Simulation summary

## self-trapped holes (a peroxide at charge +2) in amorphous In-Ga-Zn oxide (In:Ga:Zn = 3:1:1), charge +2, as a peroxide ion, with O bonded to In at 2.21 Å, Zn at 2.27 Å, and O bonded to In at 2.23 Å, In at 2.28 Å
DFT (r2SCAN) results
remark: a learned potential made the glass; the holes would rather be in the valence band
O–O bond distance: 1.503 Å
ω_max of the defect (harmonic, host fixed): 829 cm⁻¹
mean q_Bader of that O: -0.72 e

## gas-phase negative ion formation via e⁻ + MoH(CO) → Mo(CO) + H⁻
B2GP-PLYP-D3(BJ)//ωB97X-D3(BJ) results
remark: not checked against measurements
thermochemical reaction threshold ΔE(0 K): 2.30 eV

## gaseous PtMe2(cod), name: (1,5-cyclooctadiene)dimethylplatinum
PBE0-D3(BJ)//ωB97X-D3(BJ) results
remark: not checked against measurements
ionization energy without geometry relaxation: 7.72 eV
adiabatic ionization potential: 7.51 eV

## hydroxylated monoclinic HfO2(-111), with 2.3 terminal OH and 2.3 bridging OH per nm², surface Hf atom (bonded to 6 O, and to N of the adsorbate; 1.8 Å below the adsorbate-free surface's top heavy atom) beside intact adsorbed N2H4, coverage 0.76 per nm²
r2SCAN on r2SCAN+rVV10 geometries results
Bader atomic charge q(Hf) in the electronic ground state: 2.65 e
Hf Bader charge (core-hole state, incl. hole charge): 2.78 e

## fully H-covered Si(111) surface (one terminal H per first-layer Si), band of the Si-Si stretch of Si bonded to three C and Si (mixed with the motion of the slab's own bonds; one mode per cell) at the reacting site after the step Si-H* + SiMe3(NMe2) → Si-SiMe3* + HNMe2, simulation cell of 1.2 nm²
DFT (PBEsol) results
remark: the product may have lower forms; less sure, as it couples to atoms that were held
harmonic normal-mode frequency: 411 cm⁻¹

## a-InGaZnO4 (low density, 5.53 g/cc), O atom (neighbours Zn at 1.95 Å (which has 3 O), Zn at 1.95 Å (4 O), In at 2.08 Å (5 O); 3.38 Å from the defect) at an O vacancy (charge 0; the missing O was bonded to 1 In, 1 Ga and 2 Zn; nearest metals In at 1.9 Å, Zn at 2.0 Å, Zn at 2.2 Å, Ga at 2.3 Å and Zn at 3.6 Å)
HSE06 ΔSCF on r2SCAN geometries results
remark: not checked against measurements; a learned potential made the glass
XPS chemical shift ΔEb of the O 1s level relative to its mean in the defect-free film: -0.98 eV

## single Ir atom on free-standing monolayer 1H-MoSe2 with a V_MoSe3 vacancy complex (one Mo and three neighbouring Se, cut from the upper face), as adsorbed, incident from above
r2SCAN+rVV10 results
q_Bader(Ir): -0.33 e
atomic moment of iridium by Hirshfeld analysis: 0.05 μ_B
N↑ − N↓: 1 μ_B
shortest Ir-Se distance: 2.40 Å
shortest Ir-Mo distance: 2.78 Å

## the gas-phase dissociative ionization e⁻ + GaMe(tBu) → GaMe⁺ + tBu + 2 e⁻
r2SCAN-D4//ωB97X-D3(BJ) results
remark: not checked against measurements
thermochemical reaction threshold ΔE(0 K): 8.65 eV

## reaction 3 Rh(acac)(CO)2(g) + 4/3 Si3H8(g) → Rh3Si4(s) + 3 CH3CCH(g) + 3 CH2CO(g) + 6 CO(g) + 23/6 H2(g) + 3 H2O(g), acac: acetylacetonate
ωB97M(2) with measured sublimation enthalpies and rev-vdW-DF2's formation energy of the solid results
remark: the same calculation in ωB97M-V missed its lab check
ΔH_rxn(298 K): 4.59 eV

## Pca2₁ Hf0.5Zr0.5O2 with 6.25% Fe on cation sites, compensated by vacancies on 1.56% of O sites, fully relaxed Hf15Zr15Fe2O63 supercell, one special quasi-random structure
r2SCAN+rVV10 results
mean Born effective charge on Fe atoms: 3.69 e
mean Born effective charge on Hf atoms: 5.24 e
mean Born effective charge on Zr atoms: 5.33 e
mean Born effective charge on O atoms: -2.63 e

## reactant complex of the gas-phase oxidative addition Rh(C2H4)Cp + HCl → RhH(C2H4)CpCl, in the singlet electronic state
ωB97X-D3(BJ) results
Cl–H distance (bond broken in the reaction): 1.29 Å
Mayer bond order for the chlorine–hydrogen bond that undergoes cleavage in the reaction: 0.94
r(Rh–Cl) for the bond made in the reaction: 2.43 Å
Mayer bond order of the Rh–Cl bond formed in the reaction: 0.39
r(Rh–H) for the bond made in the reaction: 3.01 Å
Mayer bond order of the Rh–H bond formed in the reaction: 0.00

## an intermediate of the gas-phase protolysis AlCl3 + N2H4 → Al(NH2NH)Cl2 + HCl, singlet, whose only reacting bonds are the old H-N and the new Al-N, off the path
ωB97M-V//ωB97X-D3(BJ) results
remark: not checked against measurements
enthalpy at 298 K with respect to the infinitely separated reactants: 6.2 kJ/mol

## gas-phase reaction Al(CH3)3 + HOSiH2OSiH2OH → Al(OSiH2OSiH2OH)(CH3)2 + CH4, second reactant: a molecular model of a pair of neighbouring silanols; surface modeled: silica
transition-state theory with Eckart tunneling on ωB97M-V//ωB97X-D3(BJ) results
remark: not checked against measurements; a proton relay through the neighboring OH wasn't searched, and can be far lower; overstated, as the saddle lies below the reactants
log10 of the fraction of collisions leading to reaction at 100 °C (high-pressure limit): -3.1
log10 of the fraction of collisions leading to reaction at 200 °C (high-pressure limit): -3.8
log10 of the fraction of collisions leading to reaction at 300 °C (high-pressure limit): -4.2
log10 of the fraction of collisions leading to reaction at 400 °C (high-pressure limit): -4.5

## gaseous Ge(OMe)4⁻, doublet, anion of: tetramethoxygermane
ωB97X-D3(BJ) results
Hirshfeld partial charge on germanium: 0.39 e
lowest net charge (Hirshfeld) on an individual methoxido ligand: -0.37 e
most positive Hirshfeld (stockholder) charge on a coordinated methoxy group: -0.32 e
unpaired spin population on germanium from Hirshfeld analysis: 0.53
min Hirshfeld ρ_spin(OMe) over individual ligands: 0.04
highest Hirshfeld spin population on any one OMe ligand: 0.20

## bare Mo(110), reaction Mo(C6H6)2 → C12H11Mo* + H* (by C-H scission) at a full inhibitor layer of (dimethylamino)trimethylsilane (bound by SiMe3(NMe2) → SiC5H14N* + ½ H2; 2.0 per nm²), less one molecule per cell,, 1.54 nm² cell, gas at 10 Pa
transition-state theory on optB88-vdW//r2SCAN+rVV10 results
remark: not checked against measurements; a structure isn't fully relaxed; with estimated vibrations
log10 of the reaction probability at 250 °C: 0.0

## gas-phase dissociative ionization e⁻ + SiHMe(OEt) → SiH(OEt)⁺ + CH3 + 2 e⁻
PBE0-D3(BJ)//ωB97X-D3(BJ) results
remark: not checked against measurements
thermochemical reaction threshold ΔE(0 K): 10.53 eV

## 4H-SiC [P63mc], vacancy of Si next to interstitial F, 4H polytype, charge 0, spin 3/2, on the hexagonal site of Si, about Cs symmetry, nucleus: C with 4 Si at 1.87 to 1.89 Å, 2.87 Å from the atom with the most spin, mean of 3 alike
PBEsol on HSE06 geometries results
remark: a state with opposed spins is lower; not HSE06's ground state
carbon-13 contact hyperfine coupling: 5.59 MHz
dipolar ¹³C hyperfine coupling constant T (A∥ = a_iso + 2T): 1.47 MHz
spin-up minus spin-down electron count in the atom's Voronoi cell: 0.041 electrons

## ZrS2/Ga2Se3 heterobilayer with polar α-In2Se3-type Ga2Se3, 1x1 on 1x1, misfit strain in the polar layer, its P away from ZrS2, 6-coordinate side at the interface
rev-vdW-DF2 results
remark: not checked against measurements
valence band maximum of ZrS2 relative to that of the polar layer: -0.730 eV
energy of the highest ZrS2 valence state with respect to the vacuum underneath the polar layer: -5.389 eV
conduction-band offset (CBO) of ZrS2 with respect to the polar layer: -0.560 eV
vacuum-aligned CBM of ZrS2 (vacuum reference below the polar layer): -4.294 eV

## Ta [Im-3m], interstitial H
DFT (PBEsol) results
remark: not checked against measurements
defect formation energy relative to the lowest-energy H site: 0.00 eV

## one Ti atom on free-standing graphene with a trivacancy
RPBE on r2SCAN+rVV10 geometries results
remark: the same calculation in r2SCAN+rVV10 missed its lab check
E_sheet + E_free atom − E_sheet+atom at the most stable site: 7.34 eV
energy at the most stable site relative to an adatom on the pristine sheet: -6.21 eV

## monoclinic (P21/c) HfO2 with Be on 3.12% of the cation sites and compensating vacancies on 1.56% of the O sites, clamped to the polar phase's (111) plane at +2% biaxial strain, in its own lowest orientation, one quasi-random Hf31BeO63 cell
r2SCAN+rVV10 results
remark: not checked against measurements
shortest axis of the pseudocubic unit cell: 4.923 Å
middle pseudocubic lattice parameter: 5.102 Å
largest pseudocubic lattice parameter: 5.300 Å

## gas-phase dissociation AlMe2(NH3) → AlMe2 + NH3
PBE0-D3(BJ)//ωB97X-D3(BJ) results
remark: not checked against measurements
bond dissociation energy (BDE) at 0 K: 0.86 eV

## polar orthorhombic (Pca21) ZrO2 with Gd on 3.12% of the cation sites and Nb on 3.12% of the cation sites, zero pressure, single Zr30GdNbO64 SQS realization, uniform (no nucleation or domain walls) switching via Pbcm with through-plane O displacement past the cations
DFT (r2SCAN) results
remark: the same calculation in r2SCAN+rVV10 missed its lab check; real films switch at far lower fields
intrinsic Ec from the steepest slope of the path (forward): 14.5 MV/cm
intrinsic Ec from the steepest slope of the path (backward): 14.6 MV/cm

## amorphous SiBCN containing 8 atomic percent hydrogen (modeled as Si28B24N54C8H10), one NH3 molecule
transition-state theory on r2SCAN on r2SCAN+rVV10 geometries results
remark: not checked against measurements; the glass is a bond-switching model; may hold only below about 10^-8 Pa; for the intact gas, which may also react with the glass; uncertain by an order of magnitude or more; a real film may be far more permeable; in some cells the gas only turns or shifts at the saddle, or the barrier is only a lower bound for its path, or a lower path may be missing, or counted from a lower form of the glass
log10 permeability in mol/(m s Pa) at 25 °C (dilute-gas limit, median of 5 cells): -32.0

## bare (111) face of Pt, one impact of a neutral 4 eV Xe atom, polar angle of incidence 45°, impact parameters of 1.53 Å and 1.54 Å with respect to two first-layer Pt atoms, surface temperature 0 K, evaluated when the force on the projectile peaks
r2SCAN+rVV10 on r2SCAN geometries results
remark: not checked against measurements; one trajectory, not a mean
potential energy referenced to the undisturbed surface and a distant projectile: 1.25 eV

## Si substituting for Ni at the coincidence interface of NiAl(110) with bcc Ta(110), substituting on the most compressed Ni site, one solute atom per 0.70 nm², matched at 2:3 surface cells, rotated by 0°, Ta strained by 0.1% and 0.1%
DFT (r2SCAN) results
remark: not checked against measurements; an idealized interface, with no sites tried inside the Ta; a lower, rearranged form isn't counted
E_seg relative to a substitutional site in bulk NiAl (negative if bound): 0.04 eV

## gas-phase dissociative ionization e⁻ + ZnHMe → ZnH + CH3⁺ + 2 e⁻
r2SCAN-D4//ωB97X-D3(BJ) results
remark: not checked against measurements
thermochemical reaction threshold ΔE(0 K): 13.06 eV

## bare W(110) vs. amorphous Si3N4 (4.3 nm⁻² NH2, 4.3 nm⁻² NH), initial uptake of bis(tert-butylimido)bis(dimethylamido)molybdenum after the inhibitor acetic acid (100 Pa; a full layer wherever it stays), precursor pressure of 10 Pa
transition-state theory on r2SCAN+rVV10 (no better than guessing on published processes) results
remark: this method missed its lab check on sticking probabilities; first steps on ideal surfaces, not a film's selectivity; one patch of a glass that a learned potential made; the slab has a lower form; this approach missed its lab check on selectivity; uptake on Si3N4 is rough; uptake on W(110) is rough
log10 of the uptake selectivity for W(110) over Si3N4 (ratio of rates) at 150 °C: -64.5
log10 of the uptake selectivity for W(110) over Si3N4 (ratio of rates) at 250 °C: -52.4
log10 of the uptake selectivity for W(110) over Si3N4 (ratio of rates) at 350 °C: -44.2

## cubic Al2PdLi [Fm-3m], r²SCAN geometry
r2SCAN + Boltzmann transport with a constant mean free path results
remark: not checked against measurements
orbital contribution to the transverse MR ratio (3-axis avg., B·λ = 100 T·nm): 0.71 %
orbital contribution to the transverse MR ratio (3-axis avg., B·λ = 1000 T·nm): 19 %
orbital Δρ∥/ρ0 averaged over three axes at Bℓ = 100 T·nm: 0.36 %
orbital Δρ∥/ρ0 averaged over three axes at Bℓ = 1000 T·nm: 15 %

## reaction CH* → C* + H* on Ni/Si-terminated NiSi(010) (axes b < a < c)
rev-vdW-DF2 results
dTS(C-H), breaking bond: 1.78 Å
imaginary frequency of the transition state (magnitude, rigid slab): 884 cm⁻¹
Q_ads^TS (Bader, net): -1.84 e
ΔE_ZPE‡ for the forward reaction: -0.12 eV

## bond scission in CO2* yielding CO* + O* on hexagonal MoSi2(10-11) terminated by Si atoms
optB88-vdW//rev-vdW-DF2 results
remark: the same calculation in rev-vdW-DF2 missed its lab check
activation energy from the adsorbed reactant: 0.27 eV
transition-state energy relative to the gas-phase reactant: -0.34 eV

## surface decomposition of CH2NH* to CH2N* + H* on the Al termination of Al3Ti(110)
r2SCAN+rVV10//rev-vdW-DF2 results
remark: not checked against measurements
energy change of the surface reaction, each species adsorbed on its own: -0.45 eV